Compound & Case & Method & Remark & Absolute indium-115 quadrupolar coupling C_Q averaged over all indium atoms [MHz] & Magnitude of the ¹¹⁵In quadrupole coupling constant C_Q averaged over the 3 atoms with 4 O nearest neighbors [MHz] & Magnitude of the ¹¹⁵In quadrupole coupling constant C_Q averaged over the 16 atoms with 5 O nearest neighbors [MHz] & Magnitude of the ¹¹⁵In quadrupole coupling constant C_Q averaged over the 5 atoms with 6 O nearest neighbors [MHz] \\
\hline
InGaZnO$_4$ (amorphous, low density, 4.75 g/cm³) & 24 In atoms, pristine, quenched model 6 & LAK on r²SCAN geometries & such values missed their lab check, which had only other elements; a learned potential made the glass & 216 & 210 & 211 & 238 \\